Computed values

PBEsol run on YRh4Ge2 (P42/mnm), (001) surface, 7.7 Å film finished: WF = 4.50 eV